rev-vdW-DF2 predicts that CH<sub>3</sub>CHCH<sub>2</sub> adsorbed on the Ru(10-11) surface has a closest C(ads)–Ru(surf) contact of 2.15 Å, a closest H(ads)–Ru(surf) contact of 1.98 Å, a r<sub>max</sub>(C–H), adsorbate-internal bonds of 1.15 Å and a maximum C-C bond length within the adsorbate of 1.51 Å.